DFT results

With r2SCAN, we obtain for tetragonal Ti4CuAu3 (space group No. 99) a CIE L* of 81, an a* coordinate in CIELAB color space of -4, a CIE b* of 11 and a CIELAB chroma C* of 12.
With r2SCAN, we obtain for tetragonal MnPt6Zn (space group No. 123) a CIE L* of 82, an a* coordinate in CIELAB color space of 2, a CIE b* of -7 and a CIELAB chroma C* of 7.
With r2SCAN, we obtain for tetragonal MnNi9Zn2 (space group No. 123) a CIE L* of 83, an a* coordinate in CIELAB color space of 1, a CIE b* of 4 and a CIELAB chroma C* of 4.
Calculations on monoclinic Rb(NH3)2Se (space group No. 15) with r2SCAN+rVV10 yield a CIE L* of 40, an a* coordinate in CIELAB color space of 33, a CIE b* of 2 and a CIELAB chroma C* of 33.
Calculations on tetragonal La3V2N6 (space group No. 139) with r2SCAN yield a CIE L* of 66, an a* coordinate in CIELAB color space of 2, a CIE b* of -3 and a CIELAB chroma C* of 4.
With r2SCAN, we obtain for Hf2TaB6 (space group P6/mmm) a CIE L* of 74, an a* coordinate in CIELAB color space of 1, a CIE b* of 1 and a CIELAB chroma C* of 2.
With r2SCAN, we obtain for tetragonal Hf4RhAl (space group No. 97) a CIE L* of 79, an a* coordinate in CIELAB color space of 2, a CIE b* of 5 and a CIELAB chroma C* of 5.
With r2SCAN+rVV10, we obtain for monoclinic La4ZnSe2S (space group No. 10) a CIE L* of 63, an a* coordinate in CIELAB color space of 13, a CIE b* of 23 and a CIELAB chroma C* of 26.
Calculations on Nb6CuGa (space group Pm-3) with r2SCAN yield a CIE L* of 83, an a* coordinate in CIELAB color space of 3, a CIE b* of 2 and a CIELAB chroma C* of 4.
With r2SCAN, we obtain for Sr2Au7Ga2 (space group C2/m) a CIE L* of 84, an a* coordinate in CIELAB color space of 0.00, a CIE b* of 6 and a CIELAB chroma C* of 6.
Calculations on Y2CoRu3 (space group R-3m) with r2SCAN yield a CIE L* of 86, an a* coordinate in CIELAB color space of -1, a CIE b* of 4 and a CIELAB chroma C* of 5.
With r2SCAN, we obtain for orthorhombic Sr3Mg3Zn8 (space group No. 71) a CIE L* of 87, an a* coordinate in CIELAB color space of 0.00, a CIE b* of 5 and a CIELAB chroma C* of 5.
With r2SCAN, we obtain for tetragonal Cu2InF8 (space group No. 97) a CIE L* of 35, an a* coordinate in CIELAB color space of -2, a CIE b* of -1 and a CIELAB chroma C* of 2.
With r2SCAN, we obtain for orthorhombic SrNi5Si2 (space group No. 71) a CIE L* of 81, an a* coordinate in CIELAB color space of 1, a CIE b* of 7 and a CIELAB chroma C* of 7.
Calculations on orthorhombic BaRu3Ge6 (space group No. 63) with r2SCAN yield a CIE L* of 72, an a* coordinate in CIELAB color space of 0.00, a CIE b* of -3 and a CIELAB chroma C* of 3.
With r2SCAN, we obtain for tetragonal Ti3Pd5 (space group No. 123) a CIE L* of 76, an a* coordinate in CIELAB color space of -3, a CIE b* of 1 and a CIELAB chroma C* of 3.
Calculations on cubic ScCoPdGa (space group No. 216) with r2SCAN yield a CIE L* of 76, an a* coordinate in CIELAB color space of -7, a CIE b* of 9 and a CIELAB chroma C* of 12.
Calculations on tetragonal MgPd7Se2 (space group No. 139) with r2SCAN yield a CIE L* of 82, an a* coordinate in CIELAB color space of -1, a CIE b* of 6 and a CIELAB chroma C* of 6.
Calculations on tetragonal TaPdPtCu (space group No. 119) with r2SCAN yield a CIE L* of 77, an a* coordinate in CIELAB color space of -2, a CIE b* of -1 and a CIELAB chroma C* of 3.
With r2SCAN, we obtain for hexagonal Zr2Mn3Al (space group No. 194) a CIE L* of 79, an a* coordinate in CIELAB color space of 1, a CIE b* of 2 and a CIELAB chroma C* of 3.
With r2SCAN, we obtain for orthorhombic CeRuAl (space group No. 62) a CIE L* of 81, an a* coordinate in CIELAB color space of 0.00, a CIE b* of -1 and a CIELAB chroma C* of 1.
With r2SCAN, we obtain for Sc6GaSe3S2 (space group C2/m) a CIE L* of 69, an a* coordinate in CIELAB color space of 0.00, a CIE b* of 13 and a CIELAB chroma C* of 13.
Calculations on antiperovskite Tb3AlC with r2SCAN yield a CIE L* of 74, an a* coordinate in CIELAB color space of 5, a CIE b* of -8 and a CIELAB chroma C* of 9.
With r2SCAN, we obtain for Y2Rh2ZnAl (space group Ibam) a CIE L* of 79, an a* coordinate in CIELAB color space of 4, a CIE b* of 1 and a CIELAB chroma C* of 4.
With r2SCAN, we obtain for Y3ReB7 (space group Cmcm) a CIE L* of 70, an a* coordinate in CIELAB color space of -1, a CIE b* of 4 and a CIELAB chroma C* of 4.
With r2SCAN, we obtain for Mg2Ir5AlB2 (space group P4/mbm) a CIE L* of 71, an a* coordinate in CIELAB color space of 2, a CIE b* of 0.00 and a CIELAB chroma C* of 2.
With r2SCAN+rVV10, we obtain for monoclinic BiSnSe3 (space group No. 11) a CIE L* of 69, an a* coordinate in CIELAB color space of 0.00, a CIE b* of -6 and a CIELAB chroma C* of 6.
Calculations on tetragonal AgAuAl (space group No. 107) with r2SCAN yield a CIE L* of 84, an a* coordinate in CIELAB color space of 2, a CIE b* of 1 and a CIELAB chroma C* of 2.
Calculations on MgNi4Al3 (space group P4/mmm) with r2SCAN yield a CIE L* of 70, an a* coordinate in CIELAB color space of 4, a CIE b* of -8 and a CIELAB chroma C* of 9.
Calculations on orthorhombic TaNbW (space group No. 63) with r2SCAN yield a CIE L* of 78, an a* coordinate in CIELAB color space of 1, a CIE b* of 1 and a CIELAB chroma C* of 2.
With r2SCAN+rVV10, we obtain for trigonal PtTeS (space group No. 156) a CIE L* of 80, an a* coordinate in CIELAB color space of -1, a CIE b* of -4 and a CIELAB chroma C* of 4.
With r2SCAN, we obtain for orthorhombic TbPdAs (space group No. 62) a CIE L* of 74, an a* coordinate in CIELAB color space of 0.00, a CIE b* of 2 and a CIELAB chroma C* of 2.